Computed values

When the initial uptake of bis(ethylcyclopentadienyl)ruthenium after the inhibitor 1,3-dimethylimidazol-2-ylidene (100 Pa; a full layer wherever it stays) on clean Ru(0001) vs. amorphous SiO₂ with 4.1 OH/nm² (precursor at 10 Pa) is calculated with transition-state theory on rev-vdW-DF2//r2SCAN+rVV10 (no better than guessing on published processes) (remark: this method missed its lab check on sticking probabilities; first steps on ideal surfaces, not a film's selectivity; one patch of a glass that a learned potential made; the limits are for a further step that takes 1 s or no time; the slab has a lower form; this approach missed its lab check on selectivity; uptake on Ru(0001) is rough; uptake on SiO2 is rough), the lower limit of the common logarithm of the Ru(0001)-to-SiO₂ uptake-rate ratio at 150 °C is -11.0 and the upper limit of log10 of the uptake rate on Ru(0001) over that on SiO₂ at 150 °C is -8.6.